Simulation summary

Compound, System, Method, Remark, Result
amorphous HfO₂ (6.7 OH per nm²) that has undergone O-H* + MoO₂Br₂ → O-MoO₂Br* + HBr, "reaction MoO2Br* + H2 → MoHO2* + HBr, 1.19 nm² cell", r2SCAN+rVV10, one patch of a glass that a learned potential made, "dTS(H–Br) of the bond formed in the reaction 1.73 angstrom; dTS(Mo–H) of the bond formed in the reaction 1.86 angstrom; H-H distance at the transition state, for a bond that the reaction breaks 0.96 angstrom; dTS(Mo–Br) of the bond cleaved in the reaction 3.64 angstrom; lower bound on the imaginary frequency of the transition state 57 cm-1; ZPE contribution to the energy of the transition state measured from the separated reactants 0.11 eV"
TiN(100) (clean surface), "Mo(CO)6 adsorbed on a full inhibitor layer of thiophene (bound by thiophene → C4H3S* + ½ H2; 3.9 per nm²), 1.78 nm² cell, gas at 10 Pa", transition-state theory on optB88-vdW//r2SCAN+rVV10, not checked against measurements; its electronic state is in doubt; with estimated vibrations, "lg θeq for molecular adsorption at 250 °C, with no reactions considered -6.9"
clean (0001) surface of ruthenium, "reaction C8H20NSi* + H2O → SiMe2(nBu)(NMe2) + OH* at a full inhibitor layer of butyl(dimethylamino)dimethylsilane (bound by SiMe2(nBu)(NMe2) → SiC8H20N* + ½ H2; 1.9 per nm²), 1.57 nm² cell", optB88-vdW//r2SCAN+rVV10, r2SCAN+rVV10 missed its lab check on layers' densities and losses, "ΔE‡ (from the adsorbed state) 0.85 eV; transition-state energy relative to the separated reactants 0.53 eV; reaction energy to the adsorbed products, relative to the separated reactants -0.29 eV; ΔE, separated reactants → separated products 0.94 eV; E_des of the gaseous product 1.23 eV"
amorphous SiO₂ with 4.1 OH per 100 Å² of surface, "reaction O-[C5H10F3Si]* + Ru(EtCp)2 → O-Ru(EtCp)* + [C5H10F3Si]EtCp (Ru(EtCp)2 = bis(ethylcyclopentadienyl)ruthenium) at a full inhibitor layer of (dimethylamino)dimethyl(3,3,3-trifluoropropyl)silane (bound by SiMe2(C2H4CF3)(NMe2) + H* → SiC5H10F3* + C2H7N; 2.1 per nm²), 1.45 nm² cell", rev-vdW-DF2//r2SCAN+rVV10, not checked against measurements; one patch of a glass that a learned potential made; the slab has a lower form, "reaction energy to the adsorbed products, relative to the separated reactants 2.50 eV; ΔE, separated reactants → separated products 3.61 eV"